{"compound": "W", "space_group": "Im-3m", "system": "ordered alloy with Be on 1 of 16 W sites, neutral W15Be cell of symmetry Pm-3m, in tension along [100], other stresses relaxed", "method": "DFT-r2SCAN", "E_strain at tensile strain ε = 15% [meV per atom]": 261.7, "E_strain at tensile strain ε = 17.5% [meV per atom]": 317.7}